When Ba2OTe (space group P4/nmm) is calculated with r²SCAN, the harmonic mean of the directional hole effective masses is 0.761 m0.
When hexagonal KInO2 (space group P63/mmc, no. 194) is calculated with LDA (VWN) (remark: doubtful), the harmonic mean of the directional hole effective masses is 1.704 m0.
We ran GGA-PBEsol on rhombohedral Y2CS (space group R3m, no. 160) (remark: doubtful: the gap is so narrow that the bands may be inverted) and found that its harmonic mean of the directional hole effective masses is 0.195 m0.
We ran DFT-LDA on LuHBr2 (space group P63/mmc) and found that its harmonic mean of the directional hole effective masses is 1.139 m0.
When cubic BaSrGaNbO6 (space group F-43m, no. 216) (superlattice with 1/1 periodicity) is calculated with N12 (remark: doubtful), the harmonic mean of the directional hole effective masses is 1.306 m0.
When monoclinic Cs2AuCuTeSe (space group C2/m, no. 12) (superlattice with 2/2 periodicity) is calculated with r²SCAN+D4 (remark: doubtful), the harmonic mean of the directional hole effective masses is 0.465 m0.
When monoclinic SrY2Se4 (space group P2/m, no. 10) is calculated with GGA-PBEsol, the harmonic mean of the directional hole effective masses is 0.462 m0.
We ran GGA-PBEsol on rhombohedral CsBiTe2 (space group R3m, no. 160) (remark: doubtful) and found that its harmonic mean of the directional hole effective masses is 1.533 m0.